DFT results

H2(ad) → 2 H(ad) on the hfac-precovered Rh(111) surface, 1.9 hfac per nm², 1.57 nm² cell, hfac: hexafluoroacetylacetonate by r²SCAN+rVV10//rev-vdW-DF2 (remark: not checked against measurements; the slab's lower magnetic state isn't used) => reaction energy with each species adsorbed separately -0.47 eV
amorphous Si2N2O with 1.7 × 10¹⁴ NH2/cm², 3.4 × 10¹⁴ OH/cm² and 3.4 × 10¹⁴ NH/cm², etch step (*O)Si(OH)3 + H2O(g) → *OH + Si(OH)4(g) (H2O breaking the last Si-O back bond, with a neighbouring group of the surface as the proton's relay; once the site has reacted with 2 H2O), at the silicon atom originally bound to oxygen at 1.62, 1.62, 1.63 and 1.63 Å, with the 1.62 Å bond being cleaved, 1.18 nm² slab model by RPBE//r²SCAN+rVV10 (remark: not checked against measurements; its edge-sharing tetrahedra may be unusually reactive; one patch of a glass that a learned potential made; one site of one small amorphous model; the surface is metastable, as it has a lower form) => reaction energy ΔEr (free reactants → free products) 0.35 eV, energy change on forming the adsorbed products from the separated reactants 0.14 eV, desorption energy E_des of the volatile product 0.21 eV